DFT results

the reaction Ti(N(CH3)2)3Cp(g) + 3 Al(CH3)3(g) → Al3Ti(s) + 3 CH3NCH2(g) + 7 C2H4(g) + 7/2 H2(g) was studied in CCSD(T) with measured sublimation enthalpies and rev-vdW-DF2's formation energy of the solid, where its reaction enthalpy ΔH at T = 298 K equals 8.09 eV. CH3CH* → CH3* + CH* on N/Ti-terminated TiN(100) was studied in optB88-vdW//rev-vdW-DF2 (remark: the same calculation in rev-vdW-DF2 missed its lab check), where its energy barrier for the surface reaction from the adsorbed initial state equals 1.31 eV. Ta(NtBu)(NEt2)3 adsorbed on bare NiSi(010), in the setting Pnma, whose b is the shortest axis (molecular adsorption, coverage 0.44 nm⁻²) was studied in r²SCAN+rVV10 (remark: the thin slab distorts; the surface is metastable, as it has a lower form), where its shortest bond from adsorbate N to surface Ni equals 2.10 Å, its shortest bond from adsorbate N to surface Si equals 1.93 Å, its largest Δd(Ta-N) on adsorption equals 0.199 Å, its largest Δd(C-N) on adsorption equals 0.042 Å and its largest-magnitude change in C-C bond length on adsorption (signed) equals -0.012 Å. W-O cleavage by aqueous HO2⁻ (O-O bond preserved) in a WO2(OH)-OWO2OH cluster representing WO3 (3 additional explicit water molecules, 1 M etchant, pathway in which the metal first binds the incoming group) was studied in ωB97M-V/C-PCM//B3LYP-D4 (remark: this method missed its lab check; the change with temperature is unreliable; rough, as its top isn't a saddle; the metal has fewer neighbors than in many solids, so may react far more easily than its film; the metal may hold too few waters; ωB97M-V's barriers on metals are below measured ones; forms with a further bridge, which can be much lower, were left out), where its base-10 logarithm of the per-bond Eyring rate in s⁻¹ at 80 °C and an etchant concentration of 1 mol L⁻¹ equals 8.3. Within r2SCAN, an In atom (bonded to 6 O; to 5 O without the defect; 2.76 Å from the defect) at interstitial H (charge +1; as a hydroxyl; nearest metals Zn at 2.2 Å, Zn at 2.3 Å, In at 2.7 Å, In at 2.7 Å and In at 2.8 Å) in amorphous In-Ga-Zn oxide (In:Ga:Zn = 4:1:1) (remark: such values missed their lab check, which had only other elements; a learned potential made the glass; includes a lasting rearrangement of the glass) is found to have a ¹¹⁵In C_Q of 318 MHz and a quadrupolar asymmetry parameter η_Q of 0.62. Within r2SCAN, the C-C pair (C_O–C_Si) in alpha-quartz silicon dioxide (No. 154) (charge 0, C1 symmetry, atom: the defect's C nearest to O, with 2 O and 1 C as neighbours) is found to have an Einstein frequency along the stiffest axis (all other atoms fixed) of 1328 1/cm, a second-highest vibrational wavenumber from the single-atom partial Hessian (all other atoms frozen) of 1103 1/cm and a single-atom vibrational frequency in the softest direction with all other atoms frozen of 567 1/cm. Within r²SCAN+rVV10, a free-standing rutile (P42/mnm) TiO2(110) slab with 2 cation layers (no adsorbates) (remark: not checked against measurements) is found to have a mean bond length in cation plane 1 from each surface, averaged over both sides of 1.913 Å. A surface Zn atom (bonded to 4 O; 1.3 Å below the adsorbate-free surface's top heavy atom; one of 3 alike) beside reacted GaMe3 (split into C2H6Ga (on O) and CH3 (on Zn)) on hydroxyl-terminated wurtzite ZnO(0001) with bridging OH at a surface density of 5.6 nm⁻² (adsorbed at a surface density of 0.92 × 10¹⁴ per cm²) was studied in r²SCAN ΔSCF on r²SCAN+rVV10 geometries (remark: its lab check passed, but had no case like this; the slab has an unscreened polarization field; other products may be lower), where its Zn 2p3/2 core-level shift from the substrate line (final-state part only) equals 0.18 eV. Within ωB97M-V//r²SCAN+rVV10, the ligand transfer O* + Hhfac → O-H* + hfac*, which hands hfac to a top Al atom (originally bonded to 3 O) on bare α-Al2O3(0001) (1.37 nm² cell) (remark: not checked against measurements) is found to have a product energy with respect to the separated reactants of -2.25 eV and a reaction energy (from the separated reactants to the product, in the surface's lowest form found) of -3.04 eV. Within HSE06, cation-deficient wurtzite AlN with 4.17% of cation sites vacant to compensate Si on 12.5% of cation sites (fully relaxed Al40Si6N48 supercell, one special quasi-random structure) (remark: the same calculation in r2SCAN+rVV10 missed its lab check) is found to have a high-frequency dielectric constant perpendicular to the c axis of 4.13 and a high-frequency dielectric constant parallel to the c axis of 4.30. A surface Ru atom (bonded to H and 9 Ru, and to Si of the adsorbate; 1.1 Å below the adsorbate-free surface's top heavy atom) beside reacted SiHCl3 (split into Cl2Si (on O and Ru), H (on Ru) and Cl (on Ru)) on Ru(0001) with a quarter monolayer of atomic oxygen adsorbed at hcp hollows in a (2×2) arrangement (adsorbed at a surface density of 0.99 × 10¹⁴ per cm²) was studied in PBEsol ΔSCF on r²SCAN+rVV10 geometries (remark: its lab check passed, but had no case like this; other products may be lower), where its E_B(Ru 3d5/2) (E_F = 0, calibrated to one experimental line) equals 279.73 eV and its Ru 3d5/2 chemical shift referenced to the substrate's own Ru 3d5/2 line equals -0.26 eV. Within HSE06 (relaxed in HSE06), chlorine incorporated in place of oxygen in an amorphous oxide of In, Ga and Zn in the atomic ratio 3:1:1 (O site, original bond lengths 1.83 Å (Ga), 2.07 Å (In), 2.20 Å (In), Fermi energy at the CBM, relative to ½Cl2 and ½O2) (remark: a learned potential made the glass; not checked against measurements; one site in one model) is found to have a ΔE_f (charge +1) of 1.65 eV. An F atom (bonded to C; one of 3 alike) of gaseous 2,2,2-trifluoroethanol (CF3CH2OH) (in the isolated-molecule limit) was studied in r²SCAN+rVV10, where its d_F-C equals 1.35 Å. the gas-phase dissociation SnH2(NH3) → SnH(NH3) + H was studied in ωB97M-V//ωB97X-D3(BJ) (remark: not checked against measurements), where its dissociation energy at 0 K equals 2.77 eV. Within r²SCAN-D4//ωB97X-D3(BJ), gaseous TaMe⁺ (quartet, cation of: methyltantalum) (remark: the doublet is spin-contaminated, so the true gap may differ much) is found to have an electronic energy of the doublet relative to the quartet of 0.31 eV. Within rev-vdW-DF2//r²SCAN+rVV10, the reaction N(g) → N(surface) on bare Cu(110) following nitrogen adsorption, 11.2 × 10¹⁴ cm⁻² N added (0.72 nm² surface cell) (remark: r2SCAN+rVV10 missed its lab check; a rebuilt layer, which a real surface needn't reach) is found to have a mean energy change of the reaction on going from zero to this coverage of -4.43 eV. Within HSE06-D3(BJ)//r²SCAN+rVV10, the reaction H* + H* → H2(g) (recombinative desorption; both atoms leave one Si atom) with both atoms from the first of two neighbouring top atoms that aren't dimerised (SiH-H and SiH-H) on H-covered Si(001)-2×1, strained by −3.0% in its plane (2.22 nm² cell) (remark: not checked against measurements) is found to have an energy of reaction to the separated products of 1.64 eV, an E_rxn, adsorbed final state, no desorption of 1.58 eV and an E_des of the gaseous product of 0.07 eV. Within rev-vdW-DF2, Ta(C2H4)I4 adsorbed on Al-terminated Al3Ta(110) (remark: this method missed its lab check) is found to have an energy of formation from Ta(s), CH4(g), HI(g) and H2(g) of -3.20 eV. Sc-substituted polar orthorhombic Hf0.5Zr0.5O2 with Sc on 6.25% of cation sites and 1.56% of the O sites vacant to compensate it ((001) film, -1% biaxial strain, one Hf15Zr15Sc2O63 SQS, lowest-barrier unconstrained switching path found, 32 f.u.) was studied in HSE06 on r²SCAN+rVV10 geometries (remark: not checked against measurements; the path passes a structure below both polar states), where its polarization switching barrier equals 32.8 meV per formula unit. Within harmonic transition-state theory on RPBE//rev-vdW-DF2, the TaN(10-11) surface reaction H2O* → OH* + H* (ε phase, N-terminated slab) is found to have a 200 °C forward rate constant, log10(k/s⁻¹) of 10.6, a 300 °C forward rate constant, log10(k/s⁻¹) of 10.9, a 400 °C forward rate constant, log10(k/s⁻¹) of 11.1, a log₁₀(k_−1/s⁻¹), reverse step, per site with θ = 1 for each reacting adsorbate, T = 300 °C of -3.2 and a log10 of the reactive uptake coefficient per gas-surface collision at T = 300 °C of 0.0. Within r²SCAN-D4//ωB97X-D3(BJ), the cleavage of gaseous (ZnCl2)2 into the monomer anion ZnCl2⁻ and a neutral ZnCl2 monomer upon electron capture (remark: not checked against measurements) is found to have a 0 K thermochemical threshold energy of -0.25 eV. The etch step (*Si)SiF3 + *Ge-F → *Si + *Ge + SiF4(g) (SiF4 leaving, with a neighbour's F; once the site has reacted with 2 F2) on Si0.5Ge0.5(100)-(2×1), with one F on each dimer atom (at a site where one Si atom starts bonded to F at 1.56, F at 1.59, F at 1.60, Si at 2.34 Å, 1.22 nm² cell) was studied in HSE06-D3(BJ)//r²SCAN+rVV10 with a ωB97M-V cluster correction (remark: not checked against measurements; one random arrangement of the alloy), where its energy of reaction to the adsorbed products, desorption energy not included equals -0.03 eV. Within ωB97M-V//ωB97X-D3(BJ), the dissociation of Al(SiH3)⁺ into Al⁺ and SiH3 in the gas phase (remark: not checked against measurements) is found to have an E_diss at 0 K of 0.79 eV. a substrate-free Hf0.5Zr0.5O2 film 6 cation layers thick, cut parallel to the (001) plane of the tetragonal P42/nmc crystal (Miller indices referred to a 3.6 × 3.6 × 5.2 Å cell, alternating Hf and Zr planes, 2 O each replaced by 2 F per surface per 26 Å² cell) was studied in r²SCAN+rVV10 (remark: not checked against measurements; the film left that phase as it relaxed, and what it became depends on the search), where its average bond length of 2-fold coordinated surface F equals 2.13 Å and its mean net Bader charge of surface F coordinated to 2 metal atoms equals -0.73 e.